First-principles data

Calculations on a Sc atom occupying a Hf lattice site adjacent to a Si atom occupying a Hf lattice site (Sc_Hf–Si_Hf) in monoclinic hafnium dioxide (space group P21/c) (C1-symmetric defect with net charge -1) with RPBE at r2SCAN's lattice yield a ⟨d(Si–O)⟩ over 3 O neighbors of the defect Si of 1.678 Å.
With DD-r2SCAN, we obtain for a substitutional C dopant adjacent to interstitial N (C_Si–N_i) in diamond cubic elemental silicon (space group Fd-3m) (most stable geometry for each charge state) a lowest principal elastic dipole moment at charge 0 (positive sign: defect expands the lattice) of -23.9 eV, an intermediate eigenvalue of the elastic dipole tensor in charge state 0 (positive for lattice expansion) of -12.2 eV and a largest eigenvalue of the defect force-dipole tensor at charge 0 (positive when the defect expands the lattice) of -1.4 eV.
Calculations on CHCHCHCHC* → CHCHCH* + CHC* on Al/Ni-terminated NiAl(110) with optB88-vdW//rev-vdW-DF2 (remark: the same calculation in rev-vdW-DF2 missed its lab check) yield an Ea from the adsorbed reactant of 1.30 eV.
Calculations on an O atom (neighbours Ga at 1.86 Å (which has 4 O), Zn at 2.03 Å (4 O), Zn at 2.06 Å (4 O), Zn at 2.12 Å (4 O); 2.32 Å from the defect) at interstitial H (charge 0; as H on metal; nearest metals Zn at 1.8 Å, Zn at 1.8 Å, Zn at 2.1 Å, Zn at 2.4 Å and Ga at 3.0 Å) in a-InGaZnO (In:Ga:Zn = 1:3:6) with HSE06 on r2SCAN geometries (remark: a learned potential made the glass; the structure isn't a minimum in HSE06; this form is never the stable one in HSE06) yield a contact hyperfine parameter for O-17 of -35.3 MHz, a ¹⁷O hyperfine tensor eigenvalue closest to zero of -16.2 MHz, a principal ¹⁷O hyperfine coupling constant of intermediate magnitude of -16.5 MHz and a principal value of A(¹⁷O) with the largest magnitude of -73.3 MHz.
Calculations on a single Al self-diffusion hop by the vacancy mechanism in CuAl (space group C2/m) (jump distance 2.9 Å, (Δx, Δy, Δz) = (0.25, 0, 0.01) fractional, symmetry-equivalent Al 4i start and end sites, dNN(Al-Cu) = 2.50 Å, lattice angle β = 125°) with RPBE + a wind-force scattering model (remark: the same calculation in r2SCAN missed its lab check) yield a wind effective charge–resistivity product K for current along the hop direction (negative if the atom is pushed with the electrons) of -67 μΩ cm.
With rev-vdW-DF2, we obtain for decomposition of surface-bound NH to H* and N* on Si-terminated C54 TiSi2 (111) (remark: this method missed its lab check) an Ea from the adsorbed reactant of 1.15 eV.
Calculations on Hf on In's site next to a vacancy of O in InGaZnO4 (space group P2/m) (with its cations ordered, on the In site with 6 O neighbours at a mean 2.19 Å and the O site with 1 Ga + 3 In neighbours at a mean 2.15 Å, net spin 0 μB at charge +3 and 1 μB at charge +2) with DD-r2SCAN + one-dimensional multiphonon theory with HSE06 coupling (remark: one charge is never the lowest (negative U); the pair isn't bound at some charges; from an extrapolated curve; near or past the s-wave limit, so it only shows fast capture; such values missed their lab check badly, and real capture can be far faster) yield a direct non-radiative multiphonon capture cross-section for electrons at room temperature, defect initially in charge state +3 of 1.4e-11 cm².
Calculations on the etch step (*O)3SiF + SF4(g) → (*O)2SiF2 + *OSF3 (SF4 breaking the Si-O back bond) on amorphous SiO2 surface with a coverage of 4.1 OH/nm² (site: Si, initial bonds: F 1.58 Å, O 1.60 Å, O 1.61 Å, O 1.63 Å, bond broken: 1.60 Å, cell area: 1.45 nm²) with HSE06-D3(BJ)//r2SCAN+rVV10 (remark: r2SCAN+rVV10 missed its lab check on barriers; one patch of a glass that a learned potential made; one site of one small amorphous model; the reference surface relaxed to a lower form; the surface is metastable, as it has a lower form) yield an E_act (adsorbed reactants → TS) of 1.07 eV, a barrier height relative to the separated reactants of 0.55 eV, a reverse barrier height of 0.21 eV and an overall activation barrier ΔE‡ (largest uphill difference between any state and a subsequent one) of 1.07 eV.
Calculations on thermal ALD of Mo on Mo(110) from Mo(PhMe)2, then NH3, then H2 (doses: 10 Pa for 2 s then 100 Pa for 10 s then 100 Pa for 10 s, with 5 s purges) with a mean-field microkinetic model on optB88-vdW//rev-vdW-DF2 (worse than guessing on published processes) (remark: this model missed its lab check; the model has no sink for the precursor's carbon, so any that stays limits growth; no growth of Mo, with solid MoC favoured; that may be false, as this functional puts deposition too far uphill) yield a net areal density of Mo atoms added per cycle at 200 °C of 0.00 atoms/nm², a net areal density of Mo atoms added per cycle at 300 °C of 0.00 atoms/nm² and a net areal density of Mo atoms added per cycle at 400 °C of 0.061 atoms/nm².
Calculations on Al adatom on free-standing O-doped 1H-MoSe2 monolayer (one upper-face Se replaced by O) with RPBE on r2SCAN+rVV10 geometries (remark: the same calculation in r2SCAN+rVV10 missed its lab check) yield an E_ads at the most favorable site, referenced to the isolated atom, positive for binding of 1.55 eV, an energy at the top of the pass-through barrier, relative to the atom far from the sheet of 1.36 eV, an energy at the global minimum site vs. adatom on the pristine sheet of -0.77 eV and a saddle-point energy for permeation through the sheet, relative to an adatom on the pristine sheet of 2.14 eV.
With rev-vdW-DF2, we obtain for a 6-atom iridium nucleus on the surface of monolayer WSe2 (lowest-energy structure found, unreacted with the surface) (remark: the same calculation in r2SCAN+rVV10 missed its lab check; rests on an intact structure that is metastable against reacting with the surface; the program warned about an electronic state) a ΔE of fission into supported clusters of size 4 and 2 of 5.06 eV.
Calculations on the reaction O-H* + SiPh(OMe)3 → O-SiPh(OMe)2* + MeOH (first ligand exchange) on hydroxylated α-Al2O3(0001), with 15.3 bridging OH per nm² (1.37 nm² cell) with r2SCAN+rVV10 yield a R(H-O) in the transition-state geometry, new bond of 1.97 Å, a R(Si-O) in the transition-state geometry, new bond of 1.74 Å, a d(O–H) at the TS (bond cleaved) of 0.97 Å, a d(Si–O) at the TS (bond cleaved) of 1.78 Å and a lower-bound estimate of the transition structure's imaginary frequency of 908 cm^-1.
Calculations on the reaction Si-N + HCl → Si-Cl + H-N of one molecule with one Si-N bond in amorphous Si3N4 (at one 1.74 Å bond picked for a low transition state, with the attacked Si bonded to 4 N, and the leaving N to 3 Si at angles of 91° and 124° to the bond) with PBE0-D3(BJ) on r2SCAN+rVV10 geometries (remark: the same calculation in r2SCAN+rVV10 missed its lab check on reaction energies; a learned potential made the glass; the molecule falls apart with no barrier; the attacked bond doesn't fully break) yield a ΔEr with respect to the isolated gas molecule and the empty glass host (exothermic if < 0) of 1.20 eV.
Calculations on the aqueous-phase scission of the Si-O linkage by H3PO4 in the Si(CH3)(OH)2-OSiH3 cluster representing a low-κ SiCOH dielectric (associative attack at 1 molar etchant, with 3 more water molecules included explicitly) with B3LYP-D4/C-PCM (remark: this method missed its lab check) yield a Gibbs energy change at 25 °C on going from the structure at the foot of the ωB97M-V barrier to the one at its top of 87.8 kJ mol⁻¹.
With ωB97M-V//ωB97X-D3(BJ), we obtain for gaseous Cu(NMe2)2 (name: bis(dimethylamido)copper) (remark: not checked against measurements) an anion vertical electron detachment energy (VEDE) of 2.21 eV.
Calculations on the abstraction reaction IrF6 + CH3 → IrF5 + CH3F in the gas phase with ωB97X-D3(BJ) (remark: a ground state's spin is unsure) yield a ΔS_rxn at 298 K and 1 bar of 41.5 J/(mol K) and a zero-point energy correction to the reaction enthalpy of 15.6 kJ mol⁻¹.